[DFT-r2SCAN] amorphous Ga-Zn oxide (Ga:Zn = 1:5), O atom (bonded to 4 Zn; 3.17 Å from the defect) at an O vacancy (charge 0; the missing O was bonded to 1 Ga and 2 Zn; nearest metals Ga at 1.6 Å, Zn at 1.7 Å, Zn at 2.4 Å, Zn at 2.8 Å and Zn at 2.8 Å) (remark: not checked against measurements; a learned potential made the glass; with the core hole its sign may differ): initial-state oxygen 1s core-electron binding energy minus its mean value in the film without defects = -0.37 eV, O 1s binding energy shift in the initial-state approximation, relative to the same atom without the defect = 0.02 eV
[rev-vdW-DF2] *TiF2 + *H → *TiF + *HF on the mixed Si/Ti-terminated Ti5Si3(0001) surface (remark: this method puts whole depositions too far uphill; the program warned about an electronic state): ΔE_rxn (species adsorbed separately) = 3.09 eV
[DFT-r2SCAN] AlN (aluminum nitride) [P63mc, No. 186], ordered alloy with silicon at a site fraction x = 1/8 on the aluminum sublattice, wurtzite, charge-neutral Al7SiN8 supercell, space group P3m1, (10-10)[-12-10] shear, other stress components relaxed (remark: not checked against measurements; earlier instabilities weren't tested): τ_ideal (true shear stress, first peak) = 19.0 GPa, engineering shear strain γ_m corresponding to the stress maximum = 24.5 %, Δτ_ideal/τ_ideal(pure host) = -4.4 %
[HISS + one-dimensional multiphonon theory with HSE06 coupling] alpha-quartz silica [P3221, No. 154], hydrogen interstitial, spin state with total moment 0 μB for defect charge +1 and 1 μB for defect charge 0 (remark: one charge is never the lowest (negative U); one vibration describes it poorly; from an extrapolated curve; other routes probably dominate; such values missed their lab check badly, and real capture can be far faster): σ_n (direct multiphonon, 300 K, q = +1) = 2.4e-17 cm²